LAK on r2SCAN geometries predicts that a Zn atom (bonded to 4 O; 3.77 Å from the defect) at interstitial H (charge -1; as a hydroxyl; nearest metals Ga at 2.4 Å, In at 2.6 Å, In at 2.6 Å, Zn at 3.0 Å and Ga at 3.2 Å) in amorphous InGaZnO<sub>4</sub> quenched at 270 K/ps (remark: such values missed their lab check; a learned potential made the glass; it may ionize in a larger cell; metals trap two of the electrons, and in HSE06 such forms are almost never as stable as charge +1; includes a lasting rearrangement of the glass) has a C_Q(⁶⁷Zn) of 18.6 MHz.